Compound & Case & Method & Remark & Zn 1s binding energy shift in the initial-state approximation, relative to the Zn mean in the pristine film [eV] & Initial-state contribution to the Zn 1s binding energy shift, referenced to the same atom with no defect present [eV] \\
\hline
melt-quenched amorphous InGaZnO$_4$ (quench rate 270 K/ps) & Zn atom (bonded to 4 O; 3.03 Å from the defect) at interstitial H (charge +1; as a hydroxyl; nearest metals In at 2.4 Å, In at 2.6 Å, Zn at 2.8 Å, Zn at 2.8 Å and Ga at 2.8 Å) & r2SCAN & not checked against measurements; a learned potential made the glass; without the cell's charged background, about 0.2 eV higher per unit of positive charge; with the core hole its sign may differ & 0.03 & 0.10 \\